We ran PBEsol on Mg2Hg2ZnTe5 (I-4m2) and found that its bulk elastic modulus is 41 GPa.
When CoPt₂Zn (P4mm, #99) (fixed CoNi₂Zn cell) is calculated with MVS, the magnetic moment is 0.45 μB/atom.
When BaSrIr₂O₆ (P3m1, #156) is calculated with PBEsol, the cell volume per atom is 14.3 Å³/atom.
When BaLuCuFeO₅ (P4mm, #99) is calculated with HSE06 (remark: not the ground state), the theoretical band gap is 0.00 eV.